First-principles data

When the (100) surface plane of In₃P₂Sb (space group I-4m2) (d_slab = 8.6 Å) is calculated with LDA, the EA is 4.29 eV.

When an isolated sheet of ordered WS₁.₅Se₀.₅ (space group Pm) (1 monolayer) is calculated with HSE06@PBE (remark: doubtful), the EA is 3.56 eV.

When Ti6Ir7Al16 (space group Fm-3m) is calculated with r²SCAN (remark: doubtful), the density of electronic states g(E) within roughly 0.4 eV on either side of the Fermi level is 0.427 states/eV per atom.

We ran GGA-PBE on the Al_Si defect in SnGeSi₂O₈ (space group Immm) (Al doping level: 25%) and found that its calculated width of the largest electronic gap close to EF is 2.602 eV and its calculated HOMO-LUMO gap is 0.000 eV.

When a sheet of BiScSe2Te (space group R3m) (1 layer) is calculated with PBE+D3(BJ), the average nearest-neighbor distance ⟨dNN⟩ is 2.835 Å, the distance between the outermost atomic planes is 6.857 Å and the a is 4.047 Å.

We ran GGA-PBEsol on the (100) surface of SrCu2O3 (space group Cmmm) (9.8 Å film) and found that its density of electronic states g(E) within roughly 0.2 eV on either side of the Fermi level is 0.643 states/eV per atom.

We ran GGA-PBE on Al2InB3N6 (space group Cm) (remark: doubtful) and found that its hole eff. mass (directional harmonic avg.) is 0.847 m_0.

When the (010) surface plane of PtPdSi₂ (space group Pmn2₁) (d_slab = 11.1 Å) is calculated with r²SCAN, the work function Φ is 4.90 eV.

When ordered Hf₀.₅Zr₀.₅O₂ (space group I4₁/a) is calculated with r²SCAN (remark: doubtful: it includes the strain energy of another functional's geometry), the alloy formation enthalpy from the P42/nmc parent compounds HfO₂ and ZrO₂ is 1.040 meV atom⁻¹.

We ran LDA on SiGeN2O (space group P21) (remark: doubtful: it includes the strain energy of another functional's geometry) and found that its alloy formation enthalpy from the Cmc21 parent compounds Si₂N₂O and Ge₂N₂O is 3.659 meV atom⁻¹.

We ran GGA-PBEsol on the (010) surface plane of GaAlSe₃ (space group Cc) (d_slab = 6.8 Å) and found that its ionization potential (IP) is 5.72 eV.

When the (10-10) surface plane of Cd₃MgZn₂O₆ (space group P31m) (d_slab = 15.2 Å) is calculated with r²SCAN+D4, the EA is 4.68 eV.